Rh6Sn3B2Bi2 (P-62m); DFT-r2SCAN; total magnetic moment per atom 0.00 μ_B/atom
MnAsO4 (P21/c); r2SCAN+U; lowest zone-centre optical mode frequency 57 cm-1
AgPO4 (C2/c); r2SCAN+rVV10; total magnetic moment per atom 0.00 μ_B/atom
wurtz-stannite Li2CdSnS4; DFT-HSE06; κ_ph at 300 K along the most thermally conductive direction, from the BTE at the HSE06 level 8.15 W/(m K)
Al4SiO8 (P-1); DFT-r2SCAN; incompressibility 177 GPa; vs expt.: Al4SiO8 (mullite, Pbam): bulk modulus = 167.5 GPa (single crystal, 298 K, derived from single-crystal elastic constants, resonant ultrasound spectroscopy)
Nb3Se2 (I4/mmm); DFT-r2SCAN; total magnetic moment per atom 0.00 μ_B/atom
Cu8In(301) surface (I4/mmm); DFT-r2SCAN; E_surf 1.31 J m⁻²
MnNiP (Pnma); DFT-r2SCAN; incompressibility 138 GPa